With DFT (r2SCAN), we obtain for Ba<sub>3</sub>CoC<sub>4</sub> (barium cobalt carbide) (space group C2/m, #12) an average Ba Bader charge of 1.27 e, an average Co Bader charge of -0.17 e and an average C Bader charge of -0.91 e.